With HSE, we obtain for Ag1 Bi1 Cd1 F6 in P-6, hexagonal a calculated least direct gap of 5.14 eV, a calculated band gap with spin-orbit coupling of 4.40 eV and a calculated least direct gap with spin-orbit coupling of 4.58 eV. Calculations on Ba1 F8 La2 in C2/m, monoclinic with r²SCAN yield a volume of 16.3 Å³/atom. With r²SCAN, we obtain for Al6 La1 Pt1 in P4/mmm, tetragonal a formation energy of -0.66 eV/atom. With r2SCAN + SOC, we obtain for Na3LiMo2O8·6H2O in R3c, rhombohedral a valence spin splitting of 4 meV and a conduction spin splitting of 10 meV.